## monoclinic HfPbTl$_2$Se$_4$ (C2/c), neutral v$_\text{Hf}$, 32-atom cell, from the pure elements
r2SCAN+rVV10 results
remark: doubtful: it includes the strain energy of another functional's geometry
ΔE$_f$: 6.93 eV

## triclinic Sn$_2$La$_6$Te$_3$S (P$\bar{1}$), neutral H$_\text{i}$, 36-atom cell, from the pure elements
MACE-MPA-0 (machine-learned potential) results
ΔE$_f$: -0.27 eV

## KCaAs (P4/nmm), neutral K vacancy, 24-atom cell, from the pure elements
LDA results
remark: doubtful: it includes the strain energy of another functional's geometry
ΔE$_f$: 2.29 eV

## monoclinic SnGaBaSb$_3$ (P2$_1$/m), neutral v$_\text{Sb}$ (next to 2 Ba, 3 Ga and 1 Sn), 24-atom cell, from the pure elements
PBEsol results
ΔE$_f$: 1.33 eV